N12 run on MgN4W2Zn in Imm2 (remark: doubtful: it includes the strain energy of another functional's geometry) finished: alloy formation enthalpy from the P63/mmc parent compounds MgWN2 and ZnWN2 = -1.645 meV per atom